Simulation summary

## rhombohedral Ga4CdSb4S (space group No. 160), temperature: 900, bands: hse06, doping: 19
Boltzmann transport with scattering in proportion to the density of states (r2SCAN's bands fitted to HSE06's, with spin-orbit coupling) results
Seebeck coefficient with 10¹⁹ electrons per cm³ at 900 K, with scattering in proportion to the density of states: -68 μV/K
Seebeck coefficient with 10¹⁹ holes per cm³ at 900 K, with scattering in proportion to the density of states: 175 μV/K